Computed values

SiO2 (space group #152) (α-quartz structure, uniaxial tension along [0001], all other stress components relaxed) was studied in r²SCAN, where its distance between the Si-O neighbours that the load stretches most (at 0% tensile strain) equals 1.613 Å, its distance between the Si-O neighbours that the load stretches most (at 1% tensile strain) equals 1.613 Å, its distance between the Si-O neighbours that the load stretches most (at 2.5% tensile strain) equals 1.614 Å, its distance between the Si-O neighbours that the load stretches most (at 5% tensile strain) equals 1.615 Å, its distance between the Si-O neighbours that the load stretches most (at 7.5% tensile strain) equals 1.616 Å and its distance between the Si-O neighbours that the load stretches most (at 10% tensile strain) equals 1.618 Å.